Simulation summary

## zinc-blende InP (F-43m), Cd on In's site next to P on In's site, charge -1, C1 symmetry, local vibrational mode: the highest of 10
r²SCAN results
harm. freq.: 412 cm⁻¹
harmonic mode frequency ω (64-site supercell, Brillouin zone sampled at one point): 413 cm⁻¹

## amorphous mixed oxide of indium, gallium and zinc in the atomic proportions 3:1:2, In atom (bonded to 6 O; 3.20 Å from the defect) at an O vacancy holding one H (charge -1; as H on metal; the missing O was bonded to 1 In, 1 Ga and 2 Zn; nearest metals Ga at 2.0 Å, Zn at 2.1 Å, Zn at 2.1 Å, In at 2.5 Å and Ga at 3.3 Å)
HSE06 on r2SCAN geometries results
remark: such values missed their lab check, which had only other elements; a learned potential made the glass; it may ionize in a larger cell; metals trap two of the electrons, and in HSE06 such forms are almost never as stable as charge +1
C_Q(¹¹⁵In): 302 MHz

## wurtzite AlN (P63mc), Si on Al's site next to a vacancy of N, charge -1, spin 1/2, about Cs symmetry, nucleus: Al with 4 N at 1.86 to 1.90 Å, 5.24 Å from the atom with the most spin, mean of 2 alike
r2SCAN on HSE06 geometries results
remark: the isotropic part lacks core polarization
²⁷Al isotropic hyperfine coupling constant: 29.9 MHz
b(²⁷Al) = (A$_{∥}$ − A$_{iso}$)/2: 1.80 MHz

## oxidation of the Si–H bond in the silicon cluster model Si(SiH$_{3}$)$_{3}$–H by aqueous H$_{2}$O$_{2}$, 4 additional explicit water molecules, 1 M etchant, single-step oxidation, alternative to the lowest pathway found
PBE0-D3(BJ)/SMD//B3LYP-D4 results
remark: this method missed its lab check
ΔG‡(25 °C, largest rise from reactants or any earlier minimum): 130.9 kJ mol⁻¹

## monoclinic HfO2 (P21/c), vacancy of Hf next to a vacancy of O, on the O site with 3 Hf neighbours at a mean 2.08 Å, net spin 2 μB at charge +2 and 1 μB at charge +1
HSE06 results
remark: the host also self-traps holes; from an extrapolated curve; such barriers missed their lab check, and real ones can be far lower
classical hole trapping barrier from configuration-coordinate potential energy curves, defect charge +1 before capture: 0.07 eV
activation barrier for capture of a hole at charge +1, Marcus model: 0.09 eV

## Al$_{2}$O$_{3}$ (amorphous, surface OH: 7.2 nm⁻²), band of the Al-O stretch of OH bonded to Al and Hf (one mode per cell) at the reacting site after the step O-H* + HfCl4 → O-HfCl3* + HCl, cell area 1.1 nm²
PBEsol results
remark: such values missed their lab check in r2SCAN+rVV10; one small patch, and a learned potential made the glass; other bonds also changed, which the equation doesn't show; the product may have lower forms
harm. freq.: 619 cm⁻¹

## reaction Ni(dmap)2* → Ni(dmap)* + dmap* on Al/Ni-terminated NiAl(110) precovered with 11.0 H per nm², 1.64 nm² cell, dmap: 1-dimethylamino-2-propoxide
optB88-vdW//rev-vdW-DF2 results
remark: the same calculation in rev-vdW-DF2 missed its lab check on clean surfaces' barriers; the barrier may be far too high, as the path may not begin at the reactant's lowest pose; the saddle has no imaginary mode on a rigid slab; the surface itself rearranges; a lower path may have been missed; any barrier to entering the layer is left out; DFT didn't follow the whole path
transition-state energy relative to the gas-phase reactant: -1.64 eV

## Ir-doped Σ19 (116)[1-10] symmetric tilt grain boundary in bcc Mo, 0.61 nm² per solute atom
PBEsol results
remark: the same calculation in r2SCAN missed its lab check
solute binding energy at the most stable site relative to a substitutional site in bulk Mo, negative if bound: -1.54 eV

## interstitial O in amorphous In-Ga-Zn oxide (In:Ga:Zn = 1:1:2), at a site where it rests at charge 0 as a peroxide ion, with O bonded to Ga at 1.89 Å, Ga at 1.97 Å, and O bonded to Zn at 2.10 Å, In at 2.14 Å
DD-PBE0 results
remark: a learned potential made the glass; not checked against measurements, and a related check on crystals missed; a single hole may be bound too weakly; one site in one model; includes a lasting rearrangement of the glass; a lower form of another sort isn't counted
correlation energy U: -0.99 eV

## wurtzite GaN (P6$_{3}$mc), complex of a vacancy on the gallium sublattice and calcium on the gallium site, net magnetization 2 μB (q = -2), 1 μB (q = -3)
HISS results
remark: one charge is never the lowest (negative U); the pair isn't bound at some charges; such values missed their lab check
luminescence band width at 0 K for capture of an electron by the defect with charge -2: 0.45 eV
spectral width of the emission at T = 0 K (h⁺ capture, initial q = -3): 0.43 eV

## gaseous YOBr, name: bromooxoyttrium
binary-encounter-Bethe (BEB) theory on G0W0 levels//ωB97X-D3(BJ) results
remark: not checked against measurements
electron collisional ionisation rate coefficient in a Maxwellian plasma with kT_e = 2 eV: 6.2e-16 m³/s
electron collisional ionisation rate coefficient in a Maxwellian plasma with kT_e = 3 eV: 4.4e-15 m³/s
electron collisional ionisation rate coefficient in a Maxwellian plasma with kT_e = 5 eV: 2.3e-14 m³/s
electron collisional ionisation rate coefficient in a Maxwellian plasma with kT_e = 10 eV: 1e-13 m³/s

## gaseous AlEtCl2, name: dichloro(ethyl)aluminium
binary-encounter-Bethe (BEB) theory on G0W0 levels//ωB97X-D3(BJ) results
remark: not checked against measurements
total electron-impact ionization cross section at 12 eV: 0.154 Å²
total electron-impact ionization cross section at 15 eV: 1.94 Å²
total electron-impact ionization cross section at 20 eV: 5.83 Å²
total electron-impact ionization cross section at 30 eV: 11.0 Å²
total electron-impact ionization cross section at 50 eV: 14.9 Å²
total electron-impact ionization cross section at 70 eV: 15.5 Å²

## OSG network (SiCOH) of composition Si$_{22}$C$_{22}$O$_{33}$H$_{66}$ with as many CH3 groups as silicon atoms, reaction Si-CH3 + CH3OH → Si-OCH3 + CH4 of one molecule with one Si-CH3 bond, one typical bond, r = 1.84 Å, θ(Si–C–X) = 110°/111°/112°, nearest neighbors of attacked Si: 3 O and 1 C, of leaving C: 3 H and 1 Si
PBE0-D3(BJ) on r2SCAN+rVV10 geometries results
remark: not checked against measurements; the glass is a bond-switching model
energy of the pre-reaction complex relative to the gas-phase molecule and the bare glass: -0.03 eV

## HfS$_{2}$-supported HfSSe layer (S-Hf-Se bottom to top) in AbC CbA registry, sites labeled bottom to top, uppercase for anions and lowercase for cations, strained to the same lattice parameter
optB86b-vdW results
remark: not checked against measurements; sensitive to the choice of valence shells
energy measured from that of the AbC AcB stacking sequence: 59.94 meV per unit cell
vertical distance between the nearest atomic planes of adjacent layers: 3.492 Å

## an As vacancy with added NH near the interface of Al2O3 on cation-terminated In0.5Ga0.5As(001), 2.0 Å into the In0.5Ga0.5As from interface 1, the upper cation-terminated (001) face of In0.5Ga0.5As against Al2O3
HISS results
remark: one site in one model; includes a wider rearrangement of the stack; not checked against measurements
passivation reaction energy (negative if exothermic) exchanging atoms with N$_{2}$ molecules and H$_{2}$ molecules at a Fermi level at mid-gap of In$_{0.5}$Ga$_{0.5}$As: -1.40 eV
passivation reaction energy (negative if exothermic) from NH3, releasing H2 (Fermi level at mid-gap of In0.5Ga0.5As): -0.17 eV

## gaseous InMe(acac), name: (acetylacetonato)(methyl)indium
binary-encounter-Bethe (BEB) theory on Hartree-Fock orbitals with an ωB97M-V threshold results
remark: this method missed its lab check
maximum total electron-impact ionization cross section: 20.6 Å²